UNi2P2 (I4/mmm) by HISS -> density of states within about 0.4 eV of the Fermi level 0.307 states/eV per atom, spin polarisation near the Fermi level 18.44 %, largest spin moment on one atom 2.019 μB
CoPt6Ni5 (P4/mmm), neutral Co vacancy, 48-atom cell by DFT-PBEsol -> density of states within about 0.4 eV of the Fermi level 1.417 states/eV per atom, spin polarisation near the Fermi level -37.83 %, largest spin moment on one atom 2.020 μB
Ta-Nb compound Ta3Nb8 (No. 12) by SOGGA -> density of states within about 0.4 eV of the Fermi level 1.411 states/eV per atom
Ba-Zn-Ga compound Ba3Zn4Ga2 (No. 12), Ge substituting for Ga, Ge doping level: 16.7% by DFT-PBEsol -> density of states within about 0.4 eV of the Fermi level 0.823 states/eV per atom